## BaLa2Ni in R3m
LAK results
density of states within about 0.2 eV of the Fermi energy: 1.160 states/eV per atom
mean carrier speed at the Fermi energy: 2.009 10⁵ m/s

## Ga<sub>6</sub>AlAsSb<sub>6</sub> in Imm2, [100] axis strained by +1%, remaining dimensions unchanged
PET-OMAD-S (machine-learned potential) results
lowest ω<sub>opt</sub>(Γ) (< 0 if imaginary): 36.72 1/cm

## PtNi<sub>2</sub>Al in I-4m2
r²SCAN+rVV10 results
density of states within about 0.2 eV of the Fermi energy: 0.968 states/eV per atom
mean carrier speed at the Fermi energy: 2.567 10⁵ m/s
degree of spin polarisation around E<sub>F</sub>: -69.25 %
largest on-site spin moment: 0.552 Bohr magnetons

## LiTiIrSn in F-43m
PBEsol results
electron effective mass m*: 0.88 m_e

## Pb4GeS3Se2 in I4mm
HSE06 results
mean atomic volume: 27.0 Å3/atom

## Rb2AuCuSe2 in C2/m, -1% uniaxial strain along [001]
r²SCAN+D3(BJ)-ATM+SOC results
strain-induced change in total energy: 0.480 meV atom⁻¹
σ<sub>uniaxial</sub> (tensile > 0): -0.460 GPa

## ZnSiSb<sub>2</sub> in I-42d, +1% equibiaxial strain in (100)
SevenNet-0+D3(BJ) (machine-learned potential) results
strain-induced change in total energy: 0.438 meV atom⁻¹
avg. in-plane stress (+ = tension): 0.267 GPa

## CsLuSeTe in R3m
r²SCAN+D3(BJ)-ATM+SOC results
mean atomic volume: 34.0 Å3/atom